Computed values

rev-vdW-DF2 run on Pt₃SSe₅ (#156), on the lattice of Sn3SSe5 finished: mean distance to the closest neighbouring atom = 2.539 Å, average Pt-site bond length (6 nearest neighbors) = 2.542 Å
LDA run on Y₂HfSiO₇ (#8), +1% uniaxial strain along [001], other dimensions held finished: mean distance to the closest neighbouring atom = 1.843 Å, shortest Si–neighbor distance in the first coordination shell = 1.632 Å, longest Si–neighbour distance in the first coordination sphere = 1.672 Å
PBEsol run on Fe₃Pt₂Ni₃ (#99), -4.5% uniaxial strain along [110], other dimensions held finished: mean distance to the closest neighbouring atom = 2.445 Å, shortest Fe–neighbor distance in the first coordination shell = 2.445 Å, longest Fe–neighbour distance in the first coordination sphere = 2.641 Å
PBEsol run on Zn₂SSe (#156), +4.5% biaxial strain in the (0001) plane, other dimensions held finished: mean distance to the closest neighbouring atom = 2.413 Å, shortest S–neighbor distance in the first coordination shell = 2.356 Å, longest S–neighbour distance in the first coordination sphere = 2.447 Å
PBEsol run on Fe2CoNiB4 (Pm), +3% biaxial strain in the (010) plane, other dimensions held finished: mean distance to the closest neighbouring atom = 1.972 Å, shortest Co–neighbor distance in the first coordination shell = 2.122 Å, longest Co–neighbour distance in the first coordination sphere = 2.194 Å
PBEsol run on KSe (P-62m), on the lattice of KTe finished: mean distance to the closest neighbouring atom = 2.936 Å, mean radius of the first coordination shell around the selenium site = 2.436 Å
PBE run on Sr2ZrHfO6 (P4/mmm), on the lattice of Ba2ZrHfO6 finished: mean distance to the closest neighbouring atom = 2.274 Å, average Sr-site bond length (12 nearest neighbors) = 2.977 Å
PBE+D3(BJ) run on Ti4ZrSe10 (P-3m1), on the lattice of Hf4ZrSe10 finished: mean distance to the closest neighbouring atom = 2.620 Å, average Ti-site bond length (6 nearest neighbors) = 2.602 Å
PBEsol run on TiTaAl₆ (#12), +2% biaxial strain in the (001) plane, other dimensions held finished: mean distance to the closest neighbouring atom = 2.725 Å, shortest Ti–neighbor distance in the first coordination shell = 2.716 Å, longest Ti–neighbour distance in the first coordination sphere = 2.929 Å
PBE+D3(BJ) run on In₃SbS₂Se₄ (#8), +1.5% uniaxial strain along [100], other dimensions held finished: mean distance to the closest neighbouring atom = 2.651 Å, shortest In–neighbor distance in the first coordination shell = 2.514 Å, longest In–neighbour distance in the first coordination sphere = 3.043 Å
PBE run on Sn2STe, sheet, +1% biaxial strain in its plane finished: mean distance to the closest neighbouring atom = 2.731 Å, out-of-plane distance between the outermost atoms = 2.901 Å, shortest Sn–neighbor distance in the first coordination shell = 2.561 Å, longest Sn–neighbour distance in the first coordination sphere = 3.138 Å
LDA run on BaFeO₃ (#221), +0.75% shear strain between [001] and [110] finished: mean distance to the closest neighbouring atom = 2.091 Å, shortest Fe–neighbor distance in the first coordination shell = 1.933 Å, longest Fe–neighbour distance in the first coordination sphere = 1.933 Å